Cl8 Co2 Cs1 Pd1 (space group R-3, no. 148) by r2SCAN+U+rVV10 shifted to the HSE06 gap → static index of refraction (electronic only) 2.12, ε<sub>inf</sub> 4.48, 589 nm refractive index 2.19, birefringence in the long-wavelength limit 0.122, birefringence Δn at 589 nm 0.379, optical absorption edge at 1 μm⁻¹ (direct transitions only) 1.48 eV